Simulation summary

TaWN2 [Cmc21] by HSE06 => ΔH<sub>f</sub> -0.7 eV/atom
Ag<sub>2</sub>HgBr<sub>2</sub>I<sub>2</sub> [P1] by HSE06 => lowest zone-center optical phonon frequency (negative if imaginary) 26.41 cm⁻¹
PdInO2 [P63/mmc] by SevenNet-l3i5 (machine-learned potential) => Hill shear modulus 38.99 GPa, Young's modulus E in the Hill approximation 106.2 GPa, elastic modulus C<sub>11</sub> 165.2 GPa, elastic modulus C<sub>12</sub> 80.88 GPa, elastic modulus C<sub>13</sub> 98.71 GPa, elastic modulus C<sub>33</sub> 320.4 GPa
Y₂H₂SOSe₂ [Pm, no. 6] by r2SCAN => direction-averaged hole mass m<sub>h</sub> (harmonic mean) 0.831 m_e, ω<sub>max</sub>(Γ) of the simulation cell 3715 cm⁻¹
MoAl<sub>2</sub> [Cmmm] by HSE06 => ΔH<sub>f</sub> -0.2 eV/atom
Hf2N2Se [P63/mmc] by PET-OMAD-S (machine-learned potential) => incompressibility 163 GPa
Sr<sub>2</sub>RuH<sub>6</sub> [Fm-3m], (001)-plane biaxial strain: +3% by PBEsol (remark: without LO-TO splitting) => maximum zone-center phonon frequency (no LO-TO splitting) 1764 cm⁻¹
Ba2IrCu [R3m] by SOGGA11 => volume 40 Å³ per atom
BaSnO3 [Imma] by MACE-MPA-0 (machine-learned potential) => ΔH<sub>f</sub> -2.3 eV/atom
Sr2MnO3 [Immm] by AM05 => D(E) averaged from about 0.2 eV below to about 0.2 eV above E<sub>F</sub> 0.179 states/eV per atom, spin polarisation of the electronic states near the Fermi level -29.09 %, maximum atom-resolved spin moment 3.239 μB
La4Mg3Ga [R-3m], +3% uniaxial strain along [1-100] by HSE06 => D(E) averaged from about 0.2 eV below to about 0.2 eV above E<sub>F</sub> 0.920 states/eV per atom, energy difference ΔE with respect to the unstrained lattice 4.877 meV atom⁻¹, axial stress under uniaxial loading (tensile positive) 1.653 GPa
K<sub>3</sub>Cu<sub>3</sub>P<sub>2</sub> [R-3m], under 2 GPa pressure by r2SCAN => calculated minimum direct band gap 1.362 eV
Mn<sub>3</sub>Pb [P6<sub>3</sub>/mmc] by HSE06 (remark: doubtful; without LO-TO splitting) => maximum zone-center phonon frequency (no LO-TO splitting) 200 cm⁻¹
CMn₂ [P3̄m1], at the lattice parameters of CV₂ by HSE06 => magnetic moment per atom 1.9 μB per atom
MgHg<sub>2</sub>ZnTe<sub>4</sub> [P-4m2] by HSE06 => calculated band gap E<sub>g</sub> 1.1 eV
SnPtS<sub>2</sub>Te<sub>2</sub> [P2/m], -3.6% strain applied along the [100] axis by r²SCAN+rVV10+SOC => D(E) averaged from about 0.2 eV below to about 0.2 eV above E<sub>F</sub> 0.095 states/eV per atom, energy difference ΔE with respect to the unstrained lattice 2.203 meV atom⁻¹, axial stress under uniaxial loading (tensile positive) -0.712 GPa
V<sub>3</sub>Mo<sub>5</sub> [P4/mmm], under 8 GPa pressure by PET-OMat-S (machine-learned potential) => volume 14 Å³ per atom
InBi<sub>2</sub>AsTa<sub>4</sub>O<sub>16</sub> [P1] by PBEsol => polycrystalline transverse sound velocity 2.672 km s⁻¹, elastic-constant Debye temperature T<sub>D</sub> 378.6 K
Sr<sub>2</sub>Cu<sub>3</sub>Sn [R-3m] by PBEsol => volume 21 Å³ per atom
Cs<sub>2</sub>TeO<sub>3</sub> [P321] by PBEsol => volume 26 Å³ per atom
GdSF [P4/nmm] by HSE06 => magnetic moment per atom 2.3 μB per atom
SnGeO<sub>4</sub> [P2/c] by r2SCAN => volume 10 Å³ per atom
CaZrV2O8 [I-4m2] by PBEsol => ΔH<sub>f</sub> -2.9 eV/atom
Al<sub>3</sub>P<sub>2</sub>As [Imm2] by PBEsol (remark: doubtful) => m<sub>e</sub>* 0.31 m_e